Computed values

WC run on Ag2Au2SnSb in P4mm, no. 99 (remark: doubtful: it includes the strain energy of another functional's geometry) finished: mixing enthalpy with respect to P4mm Ag4SnSb and P4mm Au4SnSb = -74.17 meV/atom